Computed values

r²SCAN-D4//ωB97X-D3(BJ) gives the reactant complex of the gas-phase protolysis Ni(tmeda)ClF + HF → Ni(tmeda)F2 + HCl (triplet; tmeda: tetramethylethylenediamine) (remark: not checked against measurements) a H_rel (298 K, separated reactants as zero) of -78.3 kJ mol⁻¹.

ωB97X-D3(BJ) gives the transition state of the gas-phase protolysis Pt(CH3)Cp(OH)2 + H2O → PtCp(OH)3 + CH4 (singlet path) a length of the Pt-C bond being cleaved of 2.29 angstrom, a Mayer bond order for the Pt-C bond being cleaved of 0.47, a length of the H-O bond being cleaved of 1.33 angstrom, a Mayer bond order for the H-O bond being cleaved of 0.40, a bond-forming Pt···O distance of 2.10 angstrom and a Mayer bond order of the forming Pt-O bond of 0.56.